{"formula": "gas-phase reaction Cr(iPr-amd)3 → Cr(iPr-amd)2 + iPr-amd", "case": "iPr-amd: N,N'-diisopropylacetamidinato", "xc": "ωB97M-V//PBE0-D3(BJ)", "remark": "not checked against measurements", "bond-breaking enthalpy at 298 K [kJ/mol]": 303.6, "reaction Gibbs free energy at 298 K and 1 bar [kJ/mol]": 227, "reaction Gibbs free energy at 500 K and 1 bar [kJ/mol]": 175, "reaction Gibbs free energy at 700 K and 1 bar [kJ/mol]": 125}
{"formula": "an O vacancy in a stack of monoclinic ZrO2(010) between TiN(001) electrodes with 5.5 more O per nm²", "case": "6.7 Å from the electrode's outer plane at interface 2, in the monoclinic ZrO2, at a site bonded to 3 Zr, 9.2×10¹³ per cm²", "xc": "LAK", "remark": "one site in one model", "charge state of the defect when the electrode sets the Fermi level [e]": 2, "Bader electrons gained by the electrode from the defect": 0.75}
{"formula": "polar orthorhombic (Pca21) HfO2 with uncompensated vacancies on 4.69% of the O sites", "case": "stress-free, Hf32O61 cell", "xc": "PBEsol", "remark": "not checked against measurements", "average clamped static dielectric constant": 22.8, "tr(ε_∞)/3": 5.83, "low-frequency dielectric constant along [100], the long axis, at constant strain": 20.8, "low-frequency dielectric constant along [010], clamped cell": 25.0, "low-frequency dielectric constant along [001], the polar axis, at constant strain": 22.4}
{"formula": "gas-phase dissociation Sn(OMe)2 → Sn(OMe) + OCH3", "xc": "CCSD(T)//ωB97X-D3(BJ)", "remark": "not checked against measurements", "bond dissociation energy D_0 [eV]": 3.61}
{"formula": "the Σ9 (221)[1-10] symmetric tilt grain boundary in rock-salt ZrN", "xc": "LAK + Landauer transport", "remark": "the same calculation in r2SCAN missed its lab check on pure metals' clean boundaries", "area-normalized resistance [fΩ m²]": 1.81, "mean electron reflectance [%]": 67.6, "area-normalized Landauer conductance [×10¹⁵ S/m²]": 0.3737}
{"formula": "iridium monosilicide", "sg": "Pnma", "case": "Si on Ir's site paired with one Ir vacancy", "xc": "r2SCAN", "remark": "not checked against measurements; the perfect crystal would probably distort at 0 K; a lower path may exist; the crystal distorts easily, so it may depend on the cell", "a-axis migration volume [Å3]": 0.6, "attempt frequency for hops along the a axis (Vineyard theory) [THz]": 6.9, "imaginary mode frequency at the transition state (absolute value), hop along a [THz]": 2.3}
{"formula": "Mo(110) surface with a 1/2 ML (2×1) oxygen overlayer in threefold sites", "case": "Si atom (bonded to 3 H, and to 2 Mo of the surface) of intact adsorbed Si2H6, coverage 0.89 per nm²", "xc": "PBEsol ΔSCF on r²SCAN+rVV10 geometries", "remark": "not checked against measurements; partly dissociated, with a bond stretched by over 18%", "Si 2p3/2 core-level shift relative to Si bonded to 3 H and one Si in gas-phase Si₂H₆ after adding the work function of the adsorbate-free surface [eV]": -1.97}
{"formula": "gas-phase reaction Ti(NEt2)4 → Ti(NHEt)(NEt2)3 + C2H4", "xc": "ωB97M-V//PBE0-D3(BJ)", "remark": "not checked against measurements", "one-step enthalpy of the transition state relative to the reactants at 298 K [kJ/mol]": 261.6, "Gibbs free energy of activation at 298 K and 1 bar (one step) [kJ/mol]": 264, "Gibbs free energy of activation at 500 K and 1 bar (one step) [kJ/mol]": 265, "Gibbs free energy of activation at 700 K and 1 bar (one step) [kJ/mol]": 266}
{"formula": "hydroxylated α-cristobalite SiO₂(101) (single silanols, 4.9 OH/nm²)", "case": "surface O atom (bonded to Si, and to Sn of the adsorbate; 0.4 Å below the adsorbate-free surface's top heavy atom) beside the adsorbed product of the step O-Sn(NMe2)3* → O-SnH(NMe2)2* + MeN=CH2 (earlier: Sn(NMe2)4 binds at O-H and loses NMe2 as HNMe2), coverage 0.61 per nm²", "xc": "r²SCAN ΔSCF on r²SCAN+rVV10 geometries", "remark": "its lab check passed, but had no case like this; the product may have lower forms", "BE(O 1s) relative to E_vac of the surface prior to adsorption (single-line experimental calibration) [eV]": 537.12, "O 1s chemical shift referenced to the substrate's own O 1s line [eV]": -0.85, "initial-state component of the O 1s binding energy shift with respect to the substrate line [eV]": -0.29, "relaxation contribution to the O 1s chemical shift with respect to the substrate peak [eV]": -0.56}
{"formula": "Si dangling bond back-bonded to two Si and one O near the interface of the HfO₂/SiO₂/Si(001) stack", "case": "0.6 Å into the Si from interface 1, the upper (001) face of Si against SiO2, total charge 0, reaction: Si-H + H2O → Si-OH + H2", "xc": "RPBE", "remark": "one path at one site in one model; not checked against measurements", "IS energy vs. isolated neutral passivated site + H₂O(g) [eV]": -0.98, "transition-state energy relative to the isolated neutral passivated site and gas-phase H₂O [eV]": 2.12}
{"formula": "neutral N atom interacting with a neutral Lu atom in vacuum", "case": "lowest electronic state found", "xc": "scalar-relativistic r²SCAN", "highest occupied molecular orbital (HOMO) energy at r = 0.5 Å [eV]": -3.35, "highest occupied molecular orbital (HOMO) energy at r = 0.6 Å [eV]": -3.41, "highest occupied molecular orbital (HOMO) energy at r = 0.7 Å [eV]": -2.90, "highest occupied molecular orbital (HOMO) energy at r = 0.8 Å [eV]": -3.58, "highest occupied molecular orbital (HOMO) energy at r = 0.9 Å [eV]": -3.46, "highest occupied molecular orbital (HOMO) energy at r = 1 Å [eV]": -3.36}
{"formula": "CHCHC adsorbed on the (100) face of CoSi terminated by both cobalt and silicon and already bearing 16.2 silicon adatoms per square nanometer", "case": "1.17 nm² cell", "xc": "rev-vdW-DF2", "remark": "this method missed its lab check on clean surfaces; the surface itself rearranges; the layer rearranges into a lower form than its reference; the layer is metastable", "formation energy ΔE_f with respect to gaseous CH₄ and H₂ [eV]": 2.84, "adsorption energy difference from the bare surface (positive if weaker) [eV]": -0.86}